Calculated properties

compound	space group	case	functional	remark	result
As2Te5	C2/m	-	rev-vdW-DF2	-	D(E) averaged from about 0.2 eV below to about 0.2 eV above E$_{F}$ 0.138 states/eV per atom
FePtNi	Amm2	-	TM	-	D(E) averaged from about 0.2 eV below to about 0.2 eV above E$_{F}$ 0.689 states/eV per atom; near-E$_{F}$ spin polarization -59.25 %; largest local magnetic moment (spin contribution) 2.933 μ_B
LaLiCu2Ni2	P-3m1	+2% biaxial strain in the (10-10) plane	N12	-	D(E) averaged from about 0.2 eV below to about 0.2 eV above E$_{F}$ 0.494 states/eV per atom; E$_{strained}$ − E$_{unstrained}$ 3.560 meV per atom; direction-averaged in-plane stress σ$_{ip}$ (positive for tension) 1.952 GPa
ScNb4Fe5	P4/mmm	+1.2% uniaxial strain along [100]	vdW-DF2	-	D(E) averaged from about 0.2 eV below to about 0.2 eV above E$_{F}$ 0.861 states/eV per atom; near-E$_{F}$ spin polarization 59.65 %; largest local magnetic moment (spin contribution) 1.090 μ_B
BaPb	P63/mmc	-	r2SCAN	doubtful	D(E) averaged from about 0.2 eV below to about 0.2 eV above E$_{F}$ 1.111 states/eV per atom; average Fermi velocity 4.080 10⁵ m/s
NiMo$_{5}$	Cmmm	-	HISS	-	D(E) averaged from about 0.2 eV below to about 0.2 eV above E$_{F}$ 0.698 states/eV per atom
Mg$_{2}$NiGaO$_{6}$	R3	(0001) plane strained biaxially by +1%	PBEsol	-	D(E) averaged from about 0.2 eV below to about 0.2 eV above E$_{F}$ 0.577 states/eV per atom; near-E$_{F}$ spin polarization -67.36 %; largest local magnetic moment (spin contribution) 0.225 μ_B; E$_{strained}$ − E$_{unstrained}$ 1.612 meV per atom; direction-averaged in-plane stress σ$_{ip}$ (positive for tension) 3.072 GPa
Mo2Cr2C3	C2/m	+0.75% uniaxial strain along [010]	PBEsol	-	D(E) averaged from about 0.2 eV below to about 0.2 eV above E$_{F}$ 0.660 states/eV per atom; E$_{strained}$ − E$_{unstrained}$ 0.639 meV per atom; uniaxial stress σ (positive in tension) 2.591 GPa
SrCo$_{2}$O$_{3}$	Cmmm	under +3.38% shear between [001] and [010]	PBEsol	-	D(E) averaged from about 0.2 eV below to about 0.2 eV above E$_{F}$ 0.855 states/eV per atom; near-E$_{F}$ spin polarization -73.78 %; E$_{strained}$ − E$_{unstrained}$ 1.108 meV per atom; shear stress τ 0.826 GPa
ordered Cu$_{2}$In$_{0.5}$Al$_{0.5}$	C2/m	-	PBEsol	-	D(E) averaged from about 0.2 eV below to about 0.2 eV above E$_{F}$ 0.221 states/eV per atom; shear modulus (VRH average) 47.53 GPa; Young's modulus (Voigt–Reuss–Hill average) 127.2 GPa; Poisson's ratio from the Hill-averaged bulk and shear moduli 0.339; aggregate compressional wave velocity V$_{P}$ 4.879 km s⁻¹; S-wave velocity of the polycrystalline material 2.410 km s⁻¹
Ag4Al	R-3m	-	AM05	-	D(E) averaged from about 0.2 eV below to about 0.2 eV above E$_{F}$ 0.283 states/eV per atom
TaNbSe	P4mm	on the lattice of TaNbS	r²SCAN+D3(BJ)	-	D(E) averaged from about 0.2 eV below to about 0.2 eV above E$_{F}$ 0.441 states/eV per atom
HfPdAg	I4mm	uniaxial [110] strain of +1%	r2SCAN	-	D(E) averaged from about 0.2 eV below to about 0.2 eV above E$_{F}$ 0.341 states/eV per atom; average Fermi velocity 5.699 10⁵ m/s; E$_{strained}$ − E$_{unstrained}$ 1.177 meV per atom; uniaxial stress σ (positive in tension) 2.284 GPa
Ti$_{4}$VIn$_{3}$	I4/mmm	-	r2SCAN	-	D(E) averaged from about 0.2 eV below to about 0.2 eV above E$_{F}$ 0.570 states/eV per atom
Tl2WBr6	Fm-3m	-3% biaxial strain in the (111) plane	r2SCAN	-	D(E) averaged from about 0.2 eV below to about 0.2 eV above E$_{F}$ 1.059 states/eV per atom; E$_{strained}$ − E$_{unstrained}$ 7.754 meV per atom; direction-averaged in-plane stress σ$_{ip}$ (positive for tension) -1.523 GPa
BaNi$_{3}$	R$\bar{3}$m	(0001) plane strained biaxially by +3%	TM	-	D(E) averaged from about 0.2 eV below to about 0.2 eV above E$_{F}$ 1.006 states/eV per atom; average Fermi velocity 2.634 10⁵ m/s
β1-Cu$_{3}$Al	Fm$\bar{3}$m	-	SCAN+rVV10	-	D(E) averaged from about 0.2 eV below to about 0.2 eV above E$_{F}$ 0.251 states/eV per atom; average Fermi velocity 12.29 10⁵ m/s
CuAg$_{2}$In$_{2}$	P$\bar{3}$m1	-	r2SCAN	-	D(E) averaged from about 0.2 eV below to about 0.2 eV above E$_{F}$ 0.232 states/eV per atom
Fe$_{2}$Pt$_{2}$Ni$_{3}$	Cmmm	-	r2SCAN	-	D(E) averaged from about 0.2 eV below to about 0.2 eV above E$_{F}$ 0.727 states/eV per atom; near-E$_{F}$ spin polarization -61.70 %; largest local magnetic moment (spin contribution) 2.915 μ_B
orthorhombic WNbTe4	Cmm2	-	rMS-RPBEl	-	D(E) averaged from about 0.2 eV below to about 0.2 eV above E$_{F}$ 0.552 states/eV per atom
TaNbNiAl	F$\bar{4}$3m	-	r2SCAN	-	D(E) averaged from about 0.2 eV below to about 0.2 eV above E$_{F}$ 1.435 states/eV per atom; average Fermi velocity 2.132 10⁵ m/s; shear modulus (VRH average) 22.63 GPa; Young's modulus (Voigt–Reuss–Hill average) 64.91 GPa; single-crystal elastic constant C11 194.1 GPa; single-crystal elastic constant C12 148.6 GPa
La$_{2}$TiN$_{2}$Te$_{2}$	I4/mmm	at the lattice parameters of La$_{2}$TiN$_{2}$Se$_{2}$	SCAN+rVV10	-	D(E) averaged from about 0.2 eV below to about 0.2 eV above E$_{F}$ 0.047 states/eV per atom
YTi$_{2}$N$_{3}$	I4/mmm	-	PBEsol	-	D(E) averaged from about 0.2 eV below to about 0.2 eV above E$_{F}$ 0.402 states/eV per atom
HfZr3Sb2P2	P3m1	-1% biaxial strain in the (10-10) plane	r²SCAN+SOC	-	D(E) averaged from about 0.2 eV below to about 0.2 eV above E$_{F}$ 0.233 states/eV per atom
Ti4AlC2O	P-6m2	on the lattice of Ti4GaC2O	AM05	-	D(E) averaged from about 0.2 eV below to about 0.2 eV above E$_{F}$ 0.370 states/eV per atom
HfAlGe	Cmcm	(001) biaxial strain, ε$_{∥}$ = +1.5%, ε$_{⊥}$ = 0	vdW-DF-C09	-	D(E) averaged from about 0.2 eV below to about 0.2 eV above E$_{F}$ 0.427 states/eV per atom
Pd$_{2}$CuGa	P4/mmm	-	LDA	-	D(E) averaged from about 0.2 eV below to about 0.2 eV above E$_{F}$ 0.181 states/eV per atom; average Fermi velocity 6.397 10⁵ m/s
CoPtPd$_{2}$Si$_{5}$	P3m1	uniaxial [0001] strain of +3%	r2SCAN	-	D(E) averaged from about 0.2 eV below to about 0.2 eV above E$_{F}$ 0.336 states/eV per atom; uniaxial stress σ (positive in tension) 3.410 GPa
YNi	P6$_{3}$/mmc	-	rev-vdW-DF2+SOC	-	D(E) averaged from about 0.2 eV below to about 0.2 eV above E$_{F}$ 0.610 states/eV per atom
Ta4Re	I4/m	at 5 GPa	r2SCAN	-	D(E) averaged from about 0.2 eV below to about 0.2 eV above E$_{F}$ 0.750 states/eV per atom
Ca$_{3}$IrO$_{6}$	Fm$\bar{3}$m	-	AM05	doubtful: the cells may be in different spin or electronic states, so their differences needn't come from the stated change	D(E) averaged from about 0.2 eV below to about 0.2 eV above E$_{F}$ 0.539 states/eV per atom
Co$_{2}$PtPd	Pmmm	at the lattice parameters of Co$_{2}$PtCu	PBEsol	-	D(E) averaged from about 0.2 eV below to about 0.2 eV above E$_{F}$ 1.019 states/eV per atom; average Fermi velocity 3.495 10⁵ m/s; near-E$_{F}$ spin polarization -62.72 %; largest local magnetic moment (spin contribution) 1.747 μ_B; E$_{MAE}$ (easy axis > 0) 0.335 meV per atom; MAE per unit volume (positive for easy-axis anisotropy) 4.489 MJ/m³